Simulation summary

crystal & symmetry & system & functional & result \\
\hline
TbRhSi3 & I4mm & -1.5% biaxial strain in the (001) plane & PBE & cell length a 4.114 Å; c lattice constant 9.933 Å; crystallographic density D$_{x}$ 6.838 g/cm³; mean nearest-neighbor separation 2.478 Å; distance from silicon to the closest atom in its first coordination shell 2.340 Å; longest Si bond length in the first coordination shell 2.544 Å \\
SnSi$_{5}$C$_{6}$ & P3m1, trigonal & at 3 GPa & PBEsol & cell length a 3.143 Å; c lattice constant 15.50 Å; crystallographic density D$_{x}$ 4.148 g/cm³; mean nearest-neighbor separation 1.888 Å; distance from carbon to the closest atom in its first coordination shell 1.833 Å; longest C bond length in the first coordination shell 2.040 Å \\